Co2 Ge1 Ni1 Si2 (space group P4mm); PBEsol; energy of formation: -0.38 eV/atom
Al2 Cu1 Ni1 Ru2 Ti2 (space group P-4m2); HSE06; density of states within about 0.2 eV of the Fermi level: 0.485 states/eV per atom
strontium lanthanum ruthenium oxide Sr2LaRu3O9 (space group P-3m1); vdW-DF-C09; net moment: 0.27 μB/atom
ordered Sr0.5Ca0.5SnTe0.5S1.5 (space group Pm); HSE06 (remark: doubtful: the cells may differ in a second way, such as a distortion that only some of them made, so their differences needn't come from the stated change); calculated band gap: 1.53 eV
As2 Cr3 O2 Sr2 (space group I-4m2), (001) plane strained biaxially by -3%, remaining dimensions unchanged; LDA; net moment: 0.38 μB/atom
intermetallic La4Pd2Zn3Ag3 (space group Fmm2); HSE06; volume: 23.8 Å³/atom
intermetallic PtNi2Pb (space group I-4m2); LDA; energy of formation: 0.05 eV/atom
ordered AuGaTe1.5Se0.5 (space group C2), -2.4% isotropic strain within the (001) plane; HSE06; calculated band gap: 0.29 eV
vanadium aluminum carbide VAlC2 (space group P3m1); PBEsol+DMFT; largest lasting moment of a d shell in the paramagnet: 0.078 μB; largest instantaneous moment of a d shell: 1.681 μB; mass enhancement of the quasiparticles: 1.094
β-cristobalite AlPO4; HSE06; calculated band gap: 7.16 eV; vs expt.: AlPO4 (phase not stated): optical gap 8.1 eV
tungsten tin sulfide WSnS4 (space group P-6m2); rVV10 (remark: without LO-TO splitting); top optical phonon: 387 cm-1
strontium calcium tin oxide SrCa2SnO (space group P4/mmm); PBEsol; energy of formation: -1.64 eV/atom
intermetallic AlPb3 (space group Pm-3m); PBEsol; volume: 27.6 Å³/atom
YAgS2 (space group P2/m); MACE-MPA-0 (machine-learned potential); energy of formation: -1.35 eV/atom
Al4 S2 Se3 (space group C2/m); BEEF-vdW; volume: 20.2 Å³/atom
strontium lanthanum ruthenium oxide Sr2LaRuO6 (space group P-1); MS-B86bl (remark: not the ground state); net moment: 0.30 μB/atom
strontium zinc oxide Sr3ZnO (space group Pm-3m); MACE-MPA-0 (machine-learned potential); volume: 27.9 Å³/atom
ordered Ba0.5Ca0.5AuAg (space group P-3m1); r2SCAN; resistivity from phonons at 300 K (in the basal plane): 12.34 μΩ cm; resistivity from phonons at 300 K (along c): 44.06 μΩ cm; electron-phonon coupling constant λ: 0.253; electrons' mean free path at 300 K: 13.78 nm
barium lead hafnium oxide BaPbHf2O6 (space group Imm2); r2SCAN; mean electron mass: 0.43 m_e
intermetallic TaGa2Co (space group F222); PBEsol+DMFT; largest lasting moment of a d shell in the paramagnet: 0.307 μB; largest instantaneous moment of a d shell: 1.510 μB; mass enhancement of the quasiparticles: 1.349
2H-SiC (space group P63mc); PET-OMat-S (machine-learned potential); mean lattice thermal conductivity at 300 K: 431.0 W/(m K); lattice thermal conductivity across the c axis at 300 K: 462.3 W/(m K); lattice thermal conductivity along the c axis at 300 K: 368.5 W/(m K); mean lattice thermal conductivity at 300 K with a single isotope of each element: 481.9 W/(m K); vs expt.: SiC (4H, P63mc): thermal conductivity 4.9 W/(cm K) (300 K); SiC (6H, P63mc): thermal conductivity 4.9 W/(cm K), or 490 W/(m K) (single crystal, in the basal plane, 300 K, n-type, N impurity 1e17 per cm3, longitudinal heat flow), thermal conductivity 273 W/(m K) (single crystal, along c, 300 K, semi-insulating)
Al2 As1 Ga2 N3 (space group P3m1), +2% isotropic strain within the (0001) plane; rMS-RPBEl; calculated band gap: 0.00 eV
Be1 S4 Te1 Zn4 (space group R3m); HSE06; calculated smallest direct gap: 1.156 eV; hole mass (harmonic mean over directions): 0.314 m_e
B1 Ga1 N1 Sb1 (space group Cm); PET-OMat-S (machine-learned potential); volume: 15.6 Å³/atom
hafnium titanium telluride Hf2TiTe6 (space group C2/m); r2SCAN+rVV10; mean distance from the Hf site to its 6 nearest neighbours: 2.868 Å
Al2 B1 In1 Sb4 (space group I-4); PET-OMat-S (machine-learned potential); elastic constant C44: 36.88 GPa; Poisson's ratio (Hill average): 0.269; Vickers hardness (empirical estimate): 4.409 GPa; longitudinal speed of sound in a polycrystal: 4.344 km/s; transverse speed of sound in a polycrystal: 2.441 km/s; elastic Debye temperature: 265.6 K
strontium rhodium germanide SrRhGe3 (space group I4mm); PBEsol (remark: without LO-TO splitting); top optical phonon: 247 cm-1
Ga2 N1 Sb1 (space group Pmc21), at a pressure of 4 GPa; r2SCAN+D3(BJ)-ATM; density of states within about 0.2 eV of the Fermi level: 0.165 states/eV per atom
V2Fe (space group P-3m1), on the lattice of V2Ru; LDA; calculated band gap: 0.00 eV
As4 Be1 Si2 Zn1 (space group I-42m); r2SCAN; energy of formation: -0.27 eV/atom
vanadium silicide VSi2 (space group Fm-3m); HSE06 (remark: doubtful: it includes the strain energy of another functional's geometry); energy relative to the P6422 structure: 804.0 meV/atom
S2 Se4 Sn2 Ti1 (space group P3m1); r2SCAN+D3(BJ); lowest optical phonon at the zone centre (negative if imaginary): 19.60 cm⁻¹